When AgScS2 [P-421m] is calculated with HSE06, the calculated Eg (direct) is 1.700 eV. We ran r²SCAN on Zr2Ta2SiGe [Imma] (+2% biaxial strain in the (001) plane, other dimensions held) and found that its lowest ω_opt(Γ) (< 0 if imaginary) is 61.77 cm-1. We ran HSE06 on CaSc3 [P-6m2] (remark: doubtful: it includes the strain energy of another functional's geometry) and found that its formation energy per atom is 0.1 eV atom⁻¹. We ran GGA-PBEsol on InAl5N6 [P3m1] and found that its lowest ω_opt(Γ) (< 0 if imaginary) is 75.43 cm-1, its mean κ_lat (T = 300 K) is 96.79 W m⁻¹ K⁻¹, its phonon thermal conductivity perpendicular to the c-axis at 300 K is 130.3 W m⁻¹ K⁻¹ and its lattice thermal conductivity (κxx + κyy + κzz)/3 at 300 K with one isotope per element is 97.16 W m⁻¹ K⁻¹.